DFT results

According to r²SCAN+SOC, Cs$_{2}$PbS$_{2}$O$_{8}$ (R$\bar{3}$m) has a valence-band spin-splitting energy of 0.00 meV, a k-linear spin-splitting coefficient of the valence band of 0.00 eV Å, a spin splitting of the conduction band of 0.00 meV and a coefficient α of the linear-in-k spin splitting in the conduction band of 0.00 eV Å. At the r²SCAN+SOC level, CoAuS2 (P2/c) shows a valence-band spin-splitting energy of 0.00 meV, a k-linear spin-splitting coefficient of the valence band of 0.00 eV Å, a spin splitting of the conduction band of 0.00 meV and a coefficient α of the linear-in-k spin splitting in the conduction band of 0.00 eV Å. According to r²SCAN+SOC, Fr3Hg2Cl2F5 (I4/mmm) has a valence-band spin-splitting energy of 0.00 meV, a k-linear spin-splitting coefficient of the valence band of 0.00 eV Å, a spin splitting of the conduction band of 0.00 meV and a coefficient α of the linear-in-k spin splitting in the conduction band of 0.00 eV Å. At the r²SCAN+SOC level, YGaCl4 (C2/c) shows a valence-band spin-splitting energy of 0.00 meV, a k-linear spin-splitting coefficient of the valence band of 0.00 eV Å, a spin splitting of the conduction band of 0.00 meV and a coefficient α of the linear-in-k spin splitting in the conduction band of 0.00 eV Å. At the r²SCAN+SOC level, C$_{18}$H$_{16}$S$_{2}$ (P$\bar{1}$) shows a valence-band spin-splitting energy of 0.00 meV, a k-linear spin-splitting coefficient of the valence band of 0.00 eV Å, a spin splitting of the conduction band of 0.00 meV and a coefficient α of the linear-in-k spin splitting in the conduction band of 0.00 eV Å. According to r²SCAN+SOC, ordered BaZr$_{0.5}$Ti$_{0.5}$N$_{2}$ (P4mm) has a valence-band spin-splitting energy of 0.00 meV and a spin splitting of the conduction band of 0.00 meV. At the r²SCAN+SOC level, Mo$_{2}$ZnBaO$_{8}$ (P$\bar{3}$m1) shows a valence-band spin-splitting energy of 0.00 meV, a k-linear spin-splitting coefficient of the valence band of 0.00 eV Å, a spin splitting of the conduction band of 0.00 meV and a coefficient α of the linear-in-k spin splitting in the conduction band of 0.00 eV Å. According to r²SCAN+SOC, SrIn$_{2}$P$_{4}$O$_{14}$ (C2/c) has a valence-band spin-splitting energy of 0.00 meV, a k-linear spin-splitting coefficient of the valence band of 0.00 eV Å, a spin splitting of the conduction band of 0.00 meV and a coefficient α of the linear-in-k spin splitting in the conduction band of 0.00 eV Å. At the r²SCAN+SOC level, langasite-type Ba$_{3}$Zn$_{3}$TeO$_{14}$P$_{2}$ shows a valence-band spin-splitting energy of 0.00 meV and a spin splitting of the conduction band of 0.00 meV. According to r²SCAN+SOC, AuLiO$_{2}$ (I4$_{1}$22) has a valence-band spin-splitting energy of 140 meV and a spin splitting of the conduction band of 220 meV. At the r²SCAN+SOC level, K$_{2}$Al$_{2}$O$_{9}$P$_{2}$ (P$\bar{1}$) shows a valence-band spin-splitting energy of 0.00 meV, a k-linear spin-splitting coefficient of the valence band of 0.00 eV Å, a spin splitting of the conduction band of 0.00 meV and a coefficient α of the linear-in-k spin splitting in the conduction band of 0.00 eV Å. According to r²SCAN+SOC, CeTe$_{4}$Br$_{6}$ (C2/m) has a valence-band spin-splitting energy of 0.00 meV, a k-linear spin-splitting coefficient of the valence band of 0.00 eV Å, a spin splitting of the conduction band of 0.00 meV and a coefficient α of the linear-in-k spin splitting in the conduction band of 0.00 eV Å. According to r²SCAN+SOC, Cs$_{2}$SiTe$_{4}$ (C2/m) has a valence-band spin-splitting energy of 0.00 meV, a k-linear spin-splitting coefficient of the valence band of 0.00 eV Å, a spin splitting of the conduction band of 0.00 meV and a coefficient α of the linear-in-k spin splitting in the conduction band of 0.00 eV Å. At the r²SCAN+SOC level, AlTlTe$_{2}$ (I4/mcm) shows a valence-band spin-splitting energy of 0.00 meV, a k-linear spin-splitting coefficient of the valence band of 0.00 eV Å, a spin splitting of the conduction band of 0.00 meV and a coefficient α of the linear-in-k spin splitting in the conduction band of 0.00 eV Å. At the r²SCAN+SOC level, C$_{5}$H$_{17}$N$_{2}$NaO$_{11}$P$_{2}$ (P$\bar{1}$) shows a valence-band spin-splitting energy of 0.00 meV, a k-linear spin-splitting coefficient of the valence band of 0.00 eV Å, a spin splitting of the conduction band of 0.00 meV and a coefficient α of the linear-in-k spin splitting in the conduction band of 0.00 eV Å. At the r²SCAN+SOC level, alpha-AlNaO$_{2}$ (R$\bar{3}$m) shows a valence-band spin-splitting energy of 0.00 meV, a k-linear spin-splitting coefficient of the valence band of 0.00 eV Å, a spin splitting of the conduction band of 0.00 meV and a coefficient α of the linear-in-k spin splitting in the conduction band of 0.00 eV Å. At the r²SCAN+SOC level, Y4AlSiO8N (P21/c) shows a valence-band spin-splitting energy of 0.00 meV, a k-linear spin-splitting coefficient of the valence band of 0.00 eV Å, a spin splitting of the conduction band of 0.00 meV and a coefficient α of the linear-in-k spin splitting in the conduction band of 0.00 eV Å. At the r²SCAN+SOC level, MoBaO$_{4}$ (Pnma) shows a valence-band spin-splitting energy of 0.00 meV, a k-linear spin-splitting coefficient of the valence band of 0.00 eV Å, a spin splitting of the conduction band of 0.00 meV and a coefficient α of the linear-in-k spin splitting in the conduction band of 0.00 eV Å. According to r²SCAN+SOC, ordered K$_{1.5}$Na$_{0.5}$ZrO$_{3}$ (C2/m) has a valence-band spin-splitting energy of 0.00 meV, a k-linear spin-splitting coefficient of the valence band of 0.00 eV Å, a spin splitting of the conduction band of 0.00 meV and a coefficient α of the linear-in-k spin splitting in the conduction band of 0.00 eV Å. At the r²SCAN+SOC level, Li3(NH)(NH2) (Pm) shows a valence-band spin-splitting energy of 0.00 meV and a spin splitting of the conduction band of 0.00 meV. At the r²SCAN+SOC level, BaB$_{2}$Se$_{6}$ (Cmce) shows a valence-band spin-splitting energy of 0.00 meV, a k-linear spin-splitting coefficient of the valence band of 0.00 eV Å, a spin splitting of the conduction band of 0.00 meV and a coefficient α of the linear-in-k spin splitting in the conduction band of 0.00 eV Å. According to r²SCAN+SOC, BiSr$_{4}$Se$_{2}$I (P2/m) has a valence-band spin-splitting energy of 0.00 meV, a k-linear spin-splitting coefficient of the valence band of 0.00 eV Å, a spin splitting of the conduction band of 0.00 meV and a coefficient α of the linear-in-k spin splitting in the conduction band of 0.00 eV Å. According to r²SCAN+SOC, C$_{16}$H$_{28}$O$_{2}$S$_{2}$Si$_{4}$ (P$\bar{1}$) has a valence-band spin-splitting energy of 0.00 meV, a k-linear spin-splitting coefficient of the valence band of 0.00 eV Å, a spin splitting of the conduction band of 0.00 meV and a coefficient α of the linear-in-k spin splitting in the conduction band of 0.00 eV Å. At the r²SCAN+SOC level, Ge2ON2 (Cmc21) shows a valence-band spin-splitting energy of 0.00 meV and a spin splitting of the conduction band of 0.00 meV.